Simulation summary

Compound & Functional & Remark & Cahill-Pohl minimum thermal conductivity at 300 K [W/(m K)] & Cahill-Pohl minimum thermal conductivity at high temperature [W/(m K)] & Longitudinal speed of sound [km/s] & Transverse speed of sound [km/s] \\
\hline
a-La0.53Al0.31Ti0.16Ox & r2SCAN+rVV10 & a learned potential made the glass & 0.84 & 0.92 & 4.88 & 2.50 \\
a-As–Sb–Se (50 at.% As, 14 at.% Sb and 36 at.% Se) & r2SCAN+rVV10 & a learned potential made the glass; its conductivities tend to be high & 0.28 & 0.28 & 2.28 & 1.22 \\
a-Si-Ca-O-N (cation ratio Si:Ca = 66:34, N/(N+O) = 0.19) & r2SCAN+rVV10 & a learned potential made the glass & 1.1 & 1.3 & 6.41 & 3.54 \\
a-Ge–Se–S (15 at.% Ge, 35 at.% Se and 50 at.% S) & r2SCAN+rVV10 & a learned potential made the glass; its conductivities tend to be high & 0.25 & 0.26 & 2.14 & 1.11 \\
a-Al-Hf-O-N (cation ratio Al:Hf = 82:18, N/(N+O) = 0.48) & r2SCAN+rVV10 & a learned potential made the glass & 1.3 & 1.6 & 7.21 & 3.91 \\
amorphous Hf-doped ZrO2 (21 cation % Hf) & r2SCAN+rVV10 & a learned potential made the glass & 1.0 & 1.2 & 5.61 & 2.89 \\
amorphous tin hafnium oxide (Hf/(Sn+Hf) = 0.29) & r2SCAN+rVV10 & a learned potential made the glass & 0.92 & 1.0 & 4.93 & 2.53 \\
a-Ti0.61Pb0.39Ox & r2SCAN+rVV10 & a learned potential made the glass & 0.68 & 0.72 & 3.76 & 1.95 \\
a-Sb–Te–Se (48 at.% Sb, 29 at.% Te and 23 at.% Se) & r2SCAN+rVV10 & a learned potential made the glass; its conductivities tend to be high & 0.25 & 0.26 & 2.28 & 1.23 \\
amorphous Si62Mg17Ba11Al10 oxynitride with 20% N & r2SCAN+rVV10 & a learned potential made the glass & 1.1 & 1.3 & 6.00 & 3.40 \\
amorphous hafnium silicon oxide (Si/(Hf+Si) = 0.28) & r2SCAN+rVV10 & a learned potential made the glass & 0.88 & 0.97 & 4.59 & 2.43 \\
a-Si–Te (37 at.% Si and 63 at.% Te) & r2SCAN+rVV10 & a learned potential made the glass; its conductivities tend to be high & 0.26 & 0.26 & 2.36 & 1.32 \\